First-principles data

Compound	Space group	System	Method	ΔEf [eV atom⁻¹]
SrNi2P2 (strontium nickel phosphide)	I4/mmm	-	r2SCAN+rVV10	-0.9
K2HgSnS4	I-42m	-	r2SCAN+rVV10	-0.9
MgZn7O8 (magnesium zinc oxide)	Cm	-	HSEsol	-1.7
AgCu2TaSe4 (silver copper tantalum selenide)	P-42m	-	r2SCAN	-0.6
Ag3Ge5P6	I-43m	-	r2SCAN+rVV10	-0.1
HfSn2O6	Pnnm	-	PBEsol	-2.3
Al2GeTe	P-3m1	-	r2SCAN+rVV10	-0.1
CdSnSbP	I212121	-	r2SCAN+rVV10	-0.1
BaZnSiO4	P63	-	HSE06	-2.7
W2AlB2 (tungsten aluminum boride)	P4/mbm	-	r2SCAN	-0.3
alpha-BaZr(PO4)2	-	-	r2SCAN	-3.1
UCo2Ge2 (uranium cobalt germanide)	I4/mmm	-	r2SCAN	-0.4
ZrSi53 (zirconium silicide)	F-43m	-	HSE06	0.0
Sc-Cu-Ag compound ScCu17Ag	R3m	-	r2SCAN	0.0
La2O2Se	P-3m1	-	HSE06	-3.3
Ca-Pd-Bi compound Ca3Pd4Bi8	Pbam	-	r2SCAN+rVV10	-0.6
Hf7VO16 (hafnium vanadium oxide)	Fm-3m	-	r2SCAN	-3.5
PtSc7Hf16N16 (platinum scandium hafnium nitride)	Fmmm	ISPIN = 1	r2SCAN	-1.5
Ag4In4WO4(SeO4)7	Cm	-	r2SCAN	-1.0
NaAg7Cd4Si4Te8Se8	P1	-	r2SCAN+rVV10	-0.3
CdAlSbTe	R3m	-	HSE06	-0.4
Cu2Ga2Te3Se	C2	-	r2SCAN+rVV10	-0.4
TaNb6Sb	Pm-3	-	r2SCAN	-0.2
Tm3Mg2Pd3	P63/mcm	-	r2SCAN	-0.8